Calculations on Ti4Ag3AuHg8 (I4/mmm, no. 139) with MACE-MPA-0 (machine-learned potential) yield a G_VRH of 27.50 GPa, a VRH-averaged elastic modulus E of 74.27 GPa, a second-order elastic constant C11 of 106.0 GPa, a second-order elastic constant C12 of 69.70 GPa, a second-order elastic constant C13 of 74.03 GPa and a second-order elastic constant C33 of 96.72 GPa.
Calculations on Rh4Sb4SeS3 (R3) with SevenNet-0 (machine-learned potential) yield a G_VRH of 28.99 GPa, a VRH-averaged elastic modulus E of 80.11 GPa, a second-order elastic constant C11 of 154.3 GPa, a second-order elastic constant C12 of 96.53 GPa, a second-order elastic constant C13 of 94.14 GPa and a second-order elastic constant C33 of 138.7 GPa.
Calculations on Xe (P63/mmc, no. 194) with rVV10 yield a G_VRH of 3.13 GPa, a VRH-averaged elastic modulus E of 8.03 GPa, an energy relative to fcc of -0.05 meV atom⁻¹ and a ν_VRH of 0.280.
With MACE-MPA-0 (machine-learned potential), we obtain for SrPbTeO6 (P312, no. 149) a G_VRH of 37.75 GPa, a VRH-averaged elastic modulus E of 97.69 GPa, a second-order elastic constant C11 of 179.4 GPa, a second-order elastic constant C12 of 96.68 GPa, a second-order elastic constant C13 of 34.68 GPa and a second-order elastic constant C33 of 91.15 GPa.
Calculations on TaVNi4 (Pmmn, no. 59) with PET-OMat-S (machine-learned potential) yield a G_VRH of 66.05 GPa, a VRH-averaged elastic modulus E of 178.8 GPa, a ν_VRH of 0.353, a longitudinal acoustic velocity (polycrystalline average) of 5.289 km s⁻¹, a speed of sound (shear waves, polycrystal) of 2.518 km s⁻¹ and a Θ_D (elastic) of 364.3 K.
Calculations on C22H12Te4 (P-1, no. 2) with r2SCAN+D3(BJ) yield a G_VRH of 4.29 GPa, a VRH-averaged elastic modulus E of 11.40 GPa and a ν_VRH of 0.327.
With DFT (PBEsol), we obtain for NaLiCoS2 (Cm, no. 8) a G_VRH of 27.64 GPa, a VRH-averaged elastic modulus E of 68.81 GPa, a maximum zone-centre vibrational frequency of the computational cell of 498.9 cm^-1, a maximum site-projected spin moment of 1.870 Bohr magnetons, a ν_VRH of 0.245 and a longitudinal acoustic velocity (polycrystalline average) of 5.161 km s⁻¹.
Calculations on Mn3Se4 (P63/m) with PET-OMat-S (machine-learned potential) yield a G_VRH of 12.83 GPa, a VRH-averaged elastic modulus E of 31.28 GPa, a second-order elastic constant C11 of 29.86 GPa, a second-order elastic constant C12 of 4.40 GPa, a second-order elastic constant C13 of 13.46 GPa and a second-order elastic constant C33 of 60.31 GPa.